Calculated properties

orthorhombic Gd<sub>3</sub>ScO<sub>6</sub> in Cmc2<sub>1</sub>
functional: HSE06, on the structure from r²SCAN
high-frequency relative permittivity: 3.97

rhombohedral SnGe<sub>7</sub>Te<sub>8</sub> in R3m
functional: r²SCAN
high-frequency relative permittivity: 36.44

triclinic W<sub>3</sub>TeO<sub>12</sub> in P1
functional: r²SCAN+U
high-frequency relative permittivity: 5.23
frequency of the lowest-lying optical mode: 66 cm-1
highest Γ-point phonon frequency including LO–TO splitting: 1061 cm-1
maximum principal refractive index n<sub>max</sub>: 2.30
max. principal BEC of W: 9.23 e

monoclinic Lu<sub>2</sub>MoO<sub>6</sub> in C2/c
functional: HSE
high-frequency relative permittivity: 4.15
minimum optical phonon frequency at q = 0: 68 cm-1
highest Γ-point phonon frequency including LO–TO splitting: 912 cm-1

orthorhombic BaLu<sub>2</sub>O<sub>4</sub> in Pnma
functional: r²SCAN
high-frequency relative permittivity: 4.10
minimum optical phonon frequency at q = 0: 51 cm-1
highest Γ-point phonon frequency including LO–TO splitting: 581 cm-1
wavenumber of the lowest infrared-active vibration: 123 cm-1
zero-frequency birefringence: 0.295

MgCdSi2P4 in I-4
functional: r²SCAN
high-frequency relative permittivity: 8.64
minimum optical phonon frequency at q = 0: 92 cm-1
highest Γ-point phonon frequency including LO–TO splitting: 512 cm-1

triclinic Gd<sub>2</sub>Mo<sub>4</sub>O<sub>15</sub> in P-1
functional: HSE06, on the structure from r²SCAN+U
high-frequency relative permittivity: 3.64

wurtzite-stannite copper cadmium germanium sulfide
functional: r²SCAN
high-frequency relative permittivity: 7.82
frequency of the lowest-lying optical mode: 49 cm-1
highest Γ-point phonon frequency including LO–TO splitting: 396 cm-1
maximum principal refractive index n<sub>max</sub>: 2.85
average Ge BEC: 2.82 e

orthorhombic Na<sub>5</sub>AlO<sub>4</sub> (pentasodium aluminate) in Pbca
functional: r²SCAN0
high-frequency relative permittivity: 2.38
minimum optical phonon frequency at q = 0: 59 cm-1
highest Γ-point phonon frequency including LO–TO splitting: 819 cm-1

zircon-type erbium vanadate
functional: HSE
high-frequency relative permittivity: 3.78
minimum optical phonon frequency at q = 0: 107 cm-1
highest Γ-point phonon frequency including LO–TO splitting: 996 cm-1

orthorhombic Sr<sub>4</sub>V<sub>4</sub>O<sub>11</sub> in Cmmm
functional: HSE06, on the structure from r²SCAN+U
remark: relaxed again into space group C2/m
high-frequency relative permittivity: 5.25

tetragonal Tl<sub>2</sub>HgSnS<sub>4</sub> in I-42m
functional: r²SCAN
high-frequency relative permittivity: 7.61

GdScO3 in Pnma
functional: HSE
high-frequency relative permittivity: 4.20
minimum optical phonon frequency at q = 0: 85 cm-1
highest Γ-point phonon frequency including LO–TO splitting: 687 cm-1
zero-frequency birefringence: 0.81
wavenumber of the lowest infrared-active vibration: 99 cm-1

orthorhombic Ca<sub>2</sub>Sb<sub>2</sub>O<sub>7</sub> (calcium pyroantimonate) in Imma
functional: r²SCAN
high-frequency relative permittivity: 3.66
minimum optical phonon frequency at q = 0: 82 cm-1
highest Γ-point phonon frequency including LO–TO splitting: 837 cm-1

monoclinic Sr<sub>2</sub>Zn<sub>2</sub>As<sub>3</sub> in C2/m
functional: r²SCAN
high-frequency relative permittivity: 11.14
minimum optical phonon frequency at q = 0: 63 cm-1
highest Γ-point phonon frequency including LO–TO splitting: 241 cm-1
average frequency ω<sub>avg</sub> of the polar lattice vibrations: 138 cm-1
smallest principal static dielectric constant: 17.76

tetragonal AgIn<sub>5</sub>Te<sub>8</sub> in P-42m
functional: r²SCAN
high-frequency relative permittivity: 9.36

orthorhombic SrZrO<sub>3</sub> (strontium zirconium oxide) in Pnma
functional: r²SCAN
high-frequency relative permittivity: 4.25
minimum optical phonon frequency at q = 0: 95 cm-1
highest Γ-point phonon frequency including LO–TO splitting: 787 cm-1
average frequency ω<sub>avg</sub> of the polar lattice vibrations: 164 cm-1

monoclinic BiRuTe in P2<sub>1</sub>/c
functional: r²SCAN
high-frequency relative permittivity: 24.97

triclinic Na<sub>5</sub>P<sub>3</sub>O<sub>10</sub>·6H<sub>2</sub>O in P-1
functional: r²SCAN
high-frequency relative permittivity: 2.17

BaTi6O13 in P-1
functional: r²SCANh
high-frequency relative permittivity: 5.24
minimum optical phonon frequency at q = 0: 77 cm-1
highest Γ-point phonon frequency including LO–TO splitting: 883 cm-1

MgSnP2 in I-42d
functional: HSEsol
high-frequency relative permittivity: 7.86
minimum optical phonon frequency at q = 0: 89 cm-1
highest Γ-point phonon frequency including LO–TO splitting: 397 cm-1

tetragonal Ag<sub>2</sub>ZnSiS<sub>4</sub> in I-4
functional: r²SCAN
high-frequency relative permittivity: 5.92

Ca2AlTaO6 in P21/c
functional: r²SCANh
high-frequency relative permittivity: 3.84
minimum optical phonon frequency at q = 0: 108 cm-1
highest Γ-point phonon frequency including LO–TO splitting: 865 cm-1

rhombohedral SrCa<sub>3</sub>O<sub>4</sub> in R-3m
functional: r²SCAN
high-frequency relative permittivity: 3.54
minimum optical phonon frequency at q = 0: 104 cm-1
highest Γ-point phonon frequency including LO–TO splitting: 544 cm-1

Sc2GeTe4 in R-3m
functional: r²SCANh
high-frequency relative permittivity: 12.32
minimum optical phonon frequency at q = 0: 40 cm-1
highest Γ-point phonon frequency including LO–TO splitting: 252 cm-1

Mg4Mo2O9 in P-3c1
functional: HSE
high-frequency relative permittivity: 4.52
minimum optical phonon frequency at q = 0: 75 cm-1
highest Γ-point phonon frequency including LO–TO splitting: 802 cm-1

tetragonal CuInSnSe<sub>4</sub> in I-4
functional: r²SCAN
high-frequency relative permittivity: 9.21

BeZnSi2As4 in I-4
functional: r²SCANh
high-frequency relative permittivity: 9.71
minimum optical phonon frequency at q = 0: 104 cm-1
highest Γ-point phonon frequency including LO–TO splitting: 521 cm-1

orthorhombic Gd<sub>2</sub>InSbO<sub>7</sub> in Imma
functional: HSE06, on the structure from r²SCAN
high-frequency relative permittivity: 3.94

monoclinic Ca<sub>5</sub>(BO<sub>3</sub>)<sub>3</sub>F in Cm
functional: r²SCANh
high-frequency relative permittivity: 2.71
minimum optical phonon frequency at q = 0: 37 cm-1
highest Γ-point phonon frequency including LO–TO splitting: 1393 cm-1

cubic ZrAuIn in F-43m
functional: r²SCAN
high-frequency relative permittivity: 20.70
minimum optical phonon frequency at q = 0: 154 cm-1
highest Γ-point phonon frequency including LO–TO splitting: 185 cm-1
max. principal static dielectric constant ε<sub>s</sub>: 23.6

orthorhombic Y<sub>3</sub>MnO<sub>7</sub> in C222<sub>1</sub>
functional: HSE06, on the structure from r²SCAN
high-frequency relative permittivity: 5.13